According to PBEsol, orthorhombic BaF2 in Pnma (remark: doubtful) has a mean electron mass of 0.79 m_e. At the PBEsol level, ScGaAs2O8 in P-4 shows a mean electron mass of 0.79 m_e. According to GLLB-SC, NaNCO in R3m has a mean electron mass of 0.68 m_e. According to r2SCAN, lead(II) zirconate in Amm2 (+0.8% equibiaxial strain in (010)) has a mean electron mass of 0.36 m_e. According to PBEsol, W3MoO12 in I4mm (under biaxial strain of +1.5% in the (100) plane, other dimensions fixed) (remark: doubtful) has a mean electron mass of 0.23 m_e. At the r2SCAN level, SnSO5 in Pnma (lattice fixed to that of TiSO5) shows a mean electron mass of 0.52 m_e. According to PBEsol, Ga2AlN3 in P3m1 (+2% equibiaxial strain in (0001)) has a mean electron mass of 0.19 m_e. At the r2SCAN level, pyrochlore indium digermanate (+1.2% equibiaxial strain in (001)) shows a mean electron mass of 0.21 m_e. At the GFN1-xTB (tight binding) level, GeSi2N4 in Pm (remark: doubtful) shows a mean electron mass of 1.31 m_e. At the PBE+D3(BJ) level, NaLaSn2O6 in Pmm2 shows a mean electron mass of 0.24 m_e. At the PBE level, orthorhombic magnesium germanium nitride (+3% [010] uniaxial strain) shows a mean electron mass of 0.24 m_e. At the r2SCAN level, Mo4SSeTe6 in Pm shows a mean electron mass of 0.57 m_e.